DFT results

## Cd2Cl6LiNa [R3, rhombohedral]
r²SCAN results
Vzz(Na): 0.22 ×10²¹ V/m²
sodium electric field gradient (EFG) asymmetry parameter: 0.00
magnitude of the Na quadrupole coupling constant: 0.564 MHz
highest NQR transition frequency for Na: 0.282 MHz
Vzz(Li): 0.011 ×10²¹ V/m²
lithium electric field gradient (EFG) asymmetry parameter: 0.00

## CuSn [Cmcm]
r²SCAN results
Vzz(Cu): 2.07 ×10²¹ V/m²
copper electric field gradient (EFG) asymmetry parameter: 0.90
magnitude of the Cu quadrupole coupling constant: 11.0 MHz
highest NQR transition frequency for Cu: 6.20 MHz
Vzz(Sn): 4.58 ×10²¹ V/m²
tin electric field gradient (EFG) asymmetry parameter: 0.79